Calculated properties

Calculations on the (11-20) surface of TaNbC in P3m1 (6.3 Å film) with DFT-PBE yield an E_vac − E_F of 3.5 eV. Calculations on a two-dimensional structure of 2H-Br₂La (1 layer) with r2SCAN+D3(BJ) yield an E_vac − E_F of 4.1 eV. With DFT-PBEsol, we obtain for the (100) surface of NbAs2 in C2/m (4.1 Å film) an E_vac − E_F of 5.1 eV. Calculations on the (100) surface of ZrPtSi2 in Pmn21 (8.1 Å film) with DFT (LDA) yield an E_vac − E_F of 4.4 eV.